Calculated properties

According to r2SCAN, ordered Sr0.5Ca0.5O (R-3m, no. 166) (+1% (0001) biaxial strain) has a CBM effective mass of 0.54 m_0.
According to TASK, Cs3NbO8 (I-42m, no. 121) has a CBM effective mass of 4.09 m_0.